cubic Ca₃PN(110) covered by tetragonal SnO₂(100) / r2SCAN+rVV10 / separation work: 1.52 J m-2 / minimum atom–atom distance between film and substrate: 2.31 angstrom / dipole potential step across the interface: 3.79 eV
tetragonal ZrO₂(001) covered by orthorhombic ScAlN₂(010) [wurtzite (10-10)] / r2SCAN+rVV10 / separation work: 2.07 J m-2 / minimum atom–atom distance between film and substrate: 2.06 angstrom / dipole potential step across the interface: -1.94 eV
GaAs₀.₅Sb₀.₅/Al₀.₄₃₇₅Ga₀.₅₆₂₅As₀.₅₆₂₅Sb₀.₄₃₇₅ heterojunction on In₀.₈₁₂₅Ga₀.₁₈₇₅P(001) / HSE06+SOC / band offset CBM(Al₀.₄₃₇₅Ga₀.₅₆₂₅As₀.₅₆₂₅Sb₀.₄₃₇₅) − CBM(GaAs₀.₅Sb₀.₅): 0.304 eV / band offset VBM(GaAs₀.₅Sb₀.₅) − VBM(Al₀.₄₃₇₅Ga₀.₅₆₂₅As₀.₅₆₂₅Sb₀.₄₃₇₅): 0.254 eV / calculated bandgap of GaAs₀.₅Sb₀.₅: 0.800 eV / calculated bandgap of Al₀.₄₃₇₅Ga₀.₅₆₂₅As₀.₅₆₂₅Sb₀.₄₃₇₅: 1.36 eV
Ga₂AsSb(001) contacted by NiSi₂ / DFT-r2SCAN / interfacial energy σ: 0.997 J m-2
In₀.₅Ga₀.₅P/In₀.₁₂₅Al₀.₅Ga₀.₃₇₅P heterojunction on GaAs(001) / HSE06+SOC / band offset CBM(In₀.₁₂₅Al₀.₅Ga₀.₃₇₅P) − CBM(In₀.₅Ga₀.₅P): -0.168 eV / band offset VBM(In₀.₅Ga₀.₅P) − VBM(In₀.₁₂₅Al₀.₅Ga₀.₃₇₅P): 0.156 eV / calculated bandgap of In₀.₅Ga₀.₅P: 1.94 eV / calculated bandgap of In₀.₁₂₅Al₀.₅Ga₀.₃₇₅P: 1.93 eV
I4/mcm Fe2B(001) on Fm-3m Cu(100) / r2SCAN+rVV10 / separation work: 4.24 J m-2 / minimum atom–atom distance between film and substrate: 2.21 angstrom / contact potential difference: 0.883 eV
hexagonal ZnS(0001)A [4H polytype] covered by cubic Au(111) / r2SCAN+rVV10 (remark: this method failed a lab check: work of separation) / separation work: 1.07 J m-2
rhombohedral GaF₃(101̄4) covered by cubic Nb(110) / r2SCAN+rVV10 (remark: this method failed a lab check: work of separation) / separation work: 2.47 J m-2
tetragonal AgInTe₂(001) on tetragonal CuGaSe₂(110) / r2SCAN+rVV10 with HSE06 band edges / band offset VBM(AgInTe₂) − VBM(CuGaSe₂): 0.262 eV / band offset CBM(AgInTe₂) − CBM(CuGaSe₂): -0.305 eV
Fm-3m Ag(110) on Pnma Ca2SiO4(100) / r2SCAN+rVV10 (remark: this method failed a lab check: work of separation) / separation work: 0.880 J m-2
tetragonal Ag₂ZnSnS₄(110) covered by hexagonal C(0001) / r2SCAN+rVV10 / minimum atom–atom distance between film and substrate: 3.37 angstrom / dipole potential step across the interface: -0.844 eV
cubic PbSe(110) covered by cubic Cs₂ZrCl₆(110) / r2SCAN+rVV10 / separation work: 0.156 J m-2 / minimum atom–atom distance between film and substrate: 3.37 angstrom / dipole potential step across the interface: -0.126 eV